Crystal  System  Method  Remark  ΔΔE_TS (covered − clean, each vs. gas phase) [eV]
reaction Ru(dmbd)(CO)3* + O* → Ru(CO)3* + CH3C(CH2)C(CH2)(CH3)O* on Ru(0001) precovered with 7.5 O per nm²  1.59 nm² cell, dmbd: 2,3-dimethylbutadiene  RPBE//rev-vdW-DF2  the barrier may be too high, as the path starts above the reactants' lowest state; only an estimate, as no saddle converged; the clean surface's cell may differ in width; the clean surface's value is doubtful  2.30